## AgCuGa$_2$O$_4$ (silver copper gallium oxide) (P-6m2), at 1.5 GPa
MACE-MPA-0 (machine-learned potential) results
lowest optical phonon at the zone centre (negative if imaginary): 46.98 cm⁻¹